First-principles data

crystal  case  functional  remark  standard deviation of the initial-state Zn 1s core-level shift across atoms [eV]  minimum initial-state Zn 1s binding energy shift relative to the mean [eV]  highest initial-state Zn 1s binding energy minus the mean for the same atoms [eV]
amorphous In-Zn oxide (In:Zn = 5:1)  12 Zn atoms, defect-free, quenched sample 2  DFT (r2SCAN)  not checked against measurements; a learned potential made the glass  0.18  -0.34  0.40
InGaZnO₄ (amorphous, quench rate = 270 K/ps)  24 Zn atoms, melt-quench model no. 6, without defects  DFT (r2SCAN)  not checked against measurements; a learned potential made the glass  0.32  -0.74  0.70
amorphous In-Ga-Zn oxide (In:Ga:Zn = 2:1:1)  18 Zn atoms, defect-free, quenched sample 5  DFT (r2SCAN)  not checked against measurements; a learned potential made the glass  0.26  -0.61  0.53
amorphous 3:1:1 indium-gallium-zinc oxide  14 Zn atoms, melt-quench model no. 1, without defects  DFT (r2SCAN)  not checked against measurements; a learned potential made the glass  0.24  -0.27  0.43